{"formula": "Sc2TaNbO8", "sg": "P-1, triclinic", "case": "(2+2) SL", "xc": "MACE-MPA-0 (machine-learned potential)", "G_VRH [GPa]": 65.11, "Hill-averaged Young's modulus [GPa]": 172.2, "Poisson's ratio (Voigt–Reuss–Hill average)": 0.323, "longitudinal sound velocity v_l (polycrystalline) [km/s]": 6.625, "transverse elastic wave velocity in the polycrystal [km/s]": 3.391, "θ_D from the mean sound velocity [K]": 493.8}
{"formula": "MoS2 (moly disulfide)", "case": "two-dimensional structure, 2L, parallel orientation, S eclipsing S", "xc": "rev-vdW-DF2", "E_vac − E_VBM [eV]": 5.9}
{"formula": "Ti2TaVMo2", "sg": "Pmma, orthorhombic", "case": "(2+2) SL", "xc": "WC", "density of electronic states g(E) within roughly 0.4 eV on either side of the Fermi level [states/eV per atom]": 0.884}
{"formula": "Pb4TeSSe2", "sg": "P4mm, tetragonal", "case": "(1+1) SL", "xc": "SevenNet-l3i5 (machine-learned potential)", "maximum zone-centre phonon frequency ω_max of the modelled cell [cm-1]": 202.3}